Calculated properties

CH2CHCHCO adsorbed on Rh(111) by rev-vdW-DF2 => change in zero-point vibrational energy (ZPVE) upon adsorption 0.04 eV, net adsorbate charge (Bader partitioning of the electron density) -0.46 e, work function change upon adsorption at one adsorbate per 1.01 nm² -0.49 eV, upper end of the adsorbate's harmonic vibrational spectrum 3084 1/cm
NH3 adsorbed on tetragonal MoSi2(110) with mixed Mo/Si termination by rev-vdW-DF2 => change in zero-point vibrational energy (ZPVE) upon adsorption 0.11 eV, net adsorbate charge (Bader partitioning of the electron density) 0.08 e, work function change upon adsorption at one adsorbate per 1.25 nm² -0.64 eV, upper end of the adsorbate's harmonic vibrational spectrum 3443 1/cm
NO adsorbed on the Cu (111) facet by rev-vdW-DF2 => change in zero-point vibrational energy (ZPVE) upon adsorption 0.04 eV, net adsorbate charge (Bader partitioning of the electron density) -0.53 e, work function change upon adsorption at one adsorbate per 0.9 nm² 0.20 eV, upper end of the adsorbate's harmonic vibrational spectrum 1459 1/cm
SiCl3N(C(CH3)(NCH3))(CH3) adsorbed on the Si-terminated (111) surface of CoSi2 by rev-vdW-DF2 (remark: a lower, chelated state may have been missed) => change in zero-point vibrational energy (ZPVE) upon adsorption 0.03 eV, net adsorbate charge (Bader partitioning of the electron density) -1.16 e, work function change upon adsorption at one adsorbate per 1.49 nm² -0.43 eV, upper end of the adsorbate's harmonic vibrational spectrum 3034 1/cm
O2(ads) on RhAl(110) with Al/Rh termination by rev-vdW-DF2 (remark: some starts fell apart, so it may be short-lived) => change in zero-point vibrational energy (ZPVE) upon adsorption 0.03 eV, net adsorbate charge (Bader partitioning of the electron density) -1.43 e, work function change upon adsorption at one adsorbate per 1.01 nm² 0.21 eV, upper end of the adsorbate's harmonic vibrational spectrum 477 1/cm
HN(CH3)2 adsorbed on Si-terminated tetragonal WSi2(112) by rev-vdW-DF2 => change in zero-point vibrational energy (ZPVE) upon adsorption 0.08 eV, net adsorbate charge (Bader partitioning of the electron density) 0.00 e, work function change upon adsorption at one adsorbate per 1.24 nm² -1.11 eV, upper end of the adsorbate's harmonic vibrational spectrum 3306 1/cm
C2H4 adsorbed on the (010) surface of ScSi with mixed Sc/Si termination (lattice parameters c < a < b) by rev-vdW-DF2 => change in zero-point vibrational energy (ZPVE) upon adsorption -0.04 eV, net adsorbate charge (Bader partitioning of the electron density) -0.94 e, work function change upon adsorption at one adsorbate per 1.16 nm² 0.44 eV, upper end of the adsorbate's harmonic vibrational spectrum 3047 1/cm
SiCl2 adsorbate on Ru/Si-terminated RuSi(110) in the CsCl structure by rev-vdW-DF2 => change in zero-point vibrational energy (ZPVE) upon adsorption 0.04 eV, net adsorbate charge (Bader partitioning of the electron density) 0.10 e, work function change upon adsorption at one adsorbate per 0.97 nm² 0.41 eV, upper end of the adsorbate's harmonic vibrational spectrum 505 1/cm
RuCp2 adsorbed on Ru(10-11) by rev-vdW-DF2 => change in zero-point vibrational energy (ZPVE) upon adsorption -0.07 eV, net adsorbate charge (Bader partitioning of the electron density) -0.03 e, work function change upon adsorption at one adsorbate per 1.59 nm² -1.24 eV, upper end of the adsorbate's harmonic vibrational spectrum 3153 1/cm
HCN adsorbed on Si-terminated Mo3Si(110) by rev-vdW-DF2 => change in zero-point vibrational energy (ZPVE) upon adsorption 0.07 eV, net adsorbate charge (Bader partitioning of the electron density) -1.94 e, work function change upon adsorption at one adsorbate per 1.35 nm² -0.05 eV, upper end of the adsorbate's harmonic vibrational spectrum 2859 1/cm
WF6 adsorbed on the W (110) facet by rev-vdW-DF2 (remark: an adsorbed state has a lower form, perhaps behind a barrier; some starts fell apart, so it may be short-lived) => change in zero-point vibrational energy (ZPVE) upon adsorption -0.03 eV, net adsorbate charge (Bader partitioning of the electron density) -0.94 e, work function change upon adsorption at one adsorbate per 1.14 nm² 0.35 eV, upper end of the adsorbate's harmonic vibrational spectrum 675 1/cm
SiF3CH3 adsorbed on Si-terminated C49-TiSi2(021) (axes a < c < b) by rev-vdW-DF2 => change in zero-point vibrational energy (ZPVE) upon adsorption 0.01 eV, net adsorbate charge (Bader partitioning of the electron density) -0.06 e, work function change upon adsorption at one adsorbate per 1.36 nm² 0.03 eV, upper end of the adsorbate's harmonic vibrational spectrum 3037 1/cm